{"formula": "monoclinic Mo₂W₂Se₇S", "sg": "#8", "case": "[001] axis strained uniaxially by -1.5%", "xc": "PET-MAD-S 1.6+D3(BJ) (machine-learned potential)", "volume [Å3/atom]": 20.2}
{"formula": "orthorhombic YCu₃Ga₂", "sg": "#65", "xc": "OFR2", "volume [Å3/atom]": 15.2}
{"formula": "monoclinic Bi₂InTeSe₃Cl", "sg": "#8", "xc": "PBEsol", "volume [Å3/atom]": 27.5}
{"formula": "tetragonal BaRuCuGe₂", "sg": "#119", "xc": "HSE06", "volume [Å3/atom]": 21.3}